Simulation summary

monoclinic BiNa2Te4Y (space group #10), +2% isotropic strain within the (100) plane by r2SCAN → energy relative to the unstrained cell 4.155 meV/atom, mean in-plane stress, positive in tension 0.997 GPa
tetragonal Ga2Te5 (space group #87), +2.25% [100] uniaxial strain, lateral dimensions fixed by r2SCAN → energy relative to the unstrained cell 1.970 meV/atom, uniaxial stress, positive in tension 0.843 GPa
tetragonal FeMgPt2 (space group #123), biaxially strained by +1% in the (001) plane, cell otherwise fixed by SevenNet-l3i5 (machine-learned potential) (remark: doubtful: it relaxed to a cell whose proportions differ from the given one's by over 8%) → energy relative to the unstrained cell 3.774 meV/atom, mean in-plane stress, positive in tension 4.077 GPa
rhombohedral Al4C3, uniaxial [1-100] strain of -3% by CHGNet 0.3.0 (machine-learned potential) → energy relative to the unstrained cell 5.404 meV/atom, uniaxial stress, positive in tension -4.992 GPa
Cu3Au-type MnNi3, uniaxial [001] strain of -2% by MEAM (force field) → energy relative to the unstrained cell 1.841 meV/atom, uniaxial stress, positive in tension -2.576 GPa
tetragonal ordered Mg0.2Cd0.8Te (space group #119), -2% isotropic strain within the (001) plane by PET-OMat-S (machine-learned potential) → energy relative to the unstrained cell 3.307 meV/atom, mean in-plane stress, positive in tension -0.750 GPa
Al2O4Zn spinel, uniaxial [111] strain of -1.5% by r2SCAN → energy relative to the unstrained cell 2.412 meV/atom, uniaxial stress, positive in tension -5.450 GPa
monoclinic Al2CaF2O8Si2Sr (space group #5), -2.25% isotropic strain within the (010) plane by r2SCAN → energy relative to the unstrained cell 10.21 meV/atom, mean in-plane stress, positive in tension -6.789 GPa
Sn3SeS5 (space group R3), -1.5% uniaxial strain along [11-20] by rVV10 → energy relative to the unstrained cell 1.680 meV/atom, uniaxial stress, positive in tension -1.490 GPa
SnGeS4 (space group I-4), +1.5% biaxial strain in the (100) plane by PET-OMAD-S (machine-learned potential) → energy relative to the unstrained cell 1.419 meV/atom, mean in-plane stress, positive in tension 0.598 GPa
KZrF5 (space group Immm), -0.5% biaxial strain in the (001) plane by LDA → energy relative to the unstrained cell 0.401 meV/atom, mean in-plane stress, positive in tension -0.729 GPa
tetragonal Pb3SeSnTe3 (space group #123), biaxially strained by +3% in the (001) plane, cell otherwise fixed by GFN1-xTB (tight binding) → energy relative to the unstrained cell 45.82 meV/atom, mean in-plane stress, positive in tension 8.116 GPa
monoclinic Ag2CdGeSe2Te2 (space group #5), uniaxial [010] strain of +1% by LDA → energy relative to the unstrained cell 0.226 meV/atom, uniaxial stress, positive in tension 0.250 GPa
tetragonal AsGa4NP2 (space group #121), [110]–[001] shear strain: +1.8% by LDA → energy relative to the unstrained cell 1.430 meV/atom, shear stress 1.437 GPa
monoclinic F8SrY2 (space group #12), uniaxial [001] strain of -0.5% by r2SCAN → energy relative to the unstrained cell 0.145 meV/atom, uniaxial stress, positive in tension -0.708 GPa
hexagonal SeTe2 (space group #186), uniaxial [1-100] strain of +3% by PET-OMat-S+D3(BJ) (machine-learned potential) → energy relative to the unstrained cell 3.312 meV/atom, uniaxial stress, positive in tension 1.107 GPa